Calculated properties

When Ba16GaAl31O64 (P1) is calculated with HSE06, the calculated bandgap is 5.75 eV.

We ran HSEsol on BaHg3Cd8S12 (P1) and found that its calculated bandgap is 1.64 eV.

We ran r2SCAN+rVV10 on MnSn3Ge8Te12 (Cm) and found that its calculated bandgap is 0.12 eV.

We ran HSE06 on La2Ti2O7 (P21) and found that its calculated bandgap is 4.48 eV. In experiments on it, the optical gap is 4.0 eV.

When Ag2HgGeSeS3 (Cm) is calculated with HSE06, the calculated bandgap is 1.04 eV.

When Sr8Cu8BrF31 (Cm) is calculated with r2SCANh, the calculated bandgap is 3.23 eV.

When elpasolite-type (NH4)2NaGaF6 is calculated with HSE06, the calculated bandgap is 8.52 eV.

When Ca3SnV4(PO4)8 (Cm) is calculated with HSE06, the calculated bandgap is 2.47 eV.